{"compound": "Sc6FeSb2", "space_group": "P-62m", "method": "r²SCAN", "ωp [eV]": 1.77, "Fermi velocity vF (rms) [×10⁵ m/s]": 2.04, "ρ·λ [×10⁻¹⁶ Ω m²]": 34.7, "plasma frequency along the direction where it is lowest [eV]": 1.69, "ħω_p (max) [eV]": 1.93, "electrical resistivity times electron mean free path (ρ·λ) for transport along the best axis [×10⁻¹⁶ Ω m²]": 29.2}
{"compound": "tetragonal LaNiIn₃", "space_group": "I4mm", "method": "r²SCAN", "ωp [eV]": 4.50, "Fermi velocity vF (rms) [×10⁵ m/s]": 6.12, "ρ·λ [×10⁻¹⁶ Ω m²]": 15.3, "plasma frequency along the direction where it is lowest [eV]": 4.46, "ħω_p (max) [eV]": 4.51, "electrical resistivity times electron mean free path (ρ·λ) for transport along the best axis [×10⁻¹⁶ Ω m²]": 15.1}
{"compound": "orthorhombic ZrPdGa₂", "space_group": "Cmcm", "method": "r²SCAN", "ωp [eV]": 4.05, "Fermi velocity vF (rms) [×10⁵ m/s]": 4.63, "ρ·λ [×10⁻¹⁶ Ω m²]": 17.8, "plasma frequency along the direction where it is lowest [eV]": 3.26, "ħω_p (max) [eV]": 4.53, "electrical resistivity times electron mean free path (ρ·λ) for transport along the best axis [×10⁻¹⁶ Ω m²]": 14.0}
{"compound": "tetragonal LaCr₂Si₂C", "space_group": "P4/mmm", "method": "r²SCAN", "ωp [eV]": 2.13, "Fermi velocity vF (rms) [×10⁵ m/s]": 2.42, "ρ·λ [×10⁻¹⁶ Ω m²]": 29.0, "plasma frequency along the direction where it is lowest [eV]": 2.06, "ħω_p (max) [eV]": 2.17, "electrical resistivity times electron mean free path (ρ·λ) for transport along the best axis [×10⁻¹⁶ Ω m²]": 26.3}
{"compound": "tetragonal LuCo₂Ge₂", "space_group": "I4/mmm", "method": "r²SCAN", "ωp [eV]": 3.23, "Fermi velocity vF (rms) [×10⁵ m/s]": 4.24, "ρ·λ [×10⁻¹⁶ Ω m²]": 21.0}
{"compound": "Ba3Cu2In9", "space_group": "Immm", "method": "r²SCAN", "ωp [eV]": 3.21, "Fermi velocity vF (rms) [×10⁵ m/s]": 5.26, "ρ·λ [×10⁻¹⁶ Ω m²]": 27.1, "plasma frequency along the direction where it is lowest [eV]": 2.92, "ħω_p (max) [eV]": 3.42, "electrical resistivity times electron mean free path (ρ·λ) for transport along the best axis [×10⁻¹⁶ Ω m²]": 23.3}
{"compound": "tetragonal La₂Ru₅Ga₉", "space_group": "I4/mmm", "method": "r²SCAN", "ωp [eV]": 2.28, "Fermi velocity vF (rms) [×10⁵ m/s]": 3.57, "ρ·λ [×10⁻¹⁶ Ω m²]": 37.2, "plasma frequency along the direction where it is lowest [eV]": 2.03, "ħω_p (max) [eV]": 2.40, "electrical resistivity times electron mean free path (ρ·λ) for transport along the best axis [×10⁻¹⁶ Ω m²]": 32.9}
{"compound": "ZrCu2Zn", "space_group": "F-43m", "method": "r²SCAN", "ωp [eV]": 4.07, "Fermi velocity vF (rms) [×10⁵ m/s]": 5.30, "ρ·λ [×10⁻¹⁶ Ω m²]": 16.3}